Simulation summary

Al$_{5}$Co$_{2}$La (Immm, #71) | r2SCAN | absorption of a small sphere in water (400 to 700 nm) 15 μm²/μm³ | absorption of a small sphere in water (700 to 1350 nm) 7.0 μm²/μm³
MgAg$_{4}$O$_{6}$ (R-3m, #166) | r2SCAN | hole mass (in the ab plane) 2.0 m_e | hole mass (along c) 5.6 m_e
InPt$_{6}$Mg$_{5}$ (Immm, #71) | r2SCAN | states at the Fermi level 0.19 per eV per atom
La$_{2}$NTe (P4/nmm, #129) | r2SCAN+rVV10 | mean Bader charge (La) 1.61 e | mean Bader charge (N) -1.75 e | mean Bader charge (Te) -1.47 e
La2Pt3AuAl4 (P-4m2) | r2SCAN | unscreened plasma energy of free electrons 4.50 eV | least unscreened plasma energy over polarisations 2.99 eV | lowest plasmon 13.16 eV | plasmonic quality −ε1/ε2 at 633 nm 0.64 | sunlight absorbed by an opaque piece 36 % | daylight through a 10 nm film 35 %
MoZnO$_{4}$ (P2$_{1}$/c, #14) | r2SCAN shifted to the HSE06 gap | onset of direct absorption at 1 per μm 5.07 eV | computed onset above band gap 0.22 eV | onset of direct absorption at 10 per μm 5.31 eV | direct absorption at 589 nm 0.00 per μm | efficiency of an ideal solar cell 0.5 μm thick by direct absorption 0.0 %
IrBaO$_{3}$ (P6$_{3}$mc, #186) | r2SCAN | interband ε2 (3 eV) 0.58 | interband ε2 (5 eV) 1.3
nickelaustinite CaNiAsO$_{5}$H | r2SCAN+U | energy above hull 0.0 meV/atom | density 4.32 g/cm³; vs experiment: density = 4.27 g/cm³ (nickelaustinite, calculated from X-ray cell; natural, contains some Cu, Zn, Fe, Mg, Co)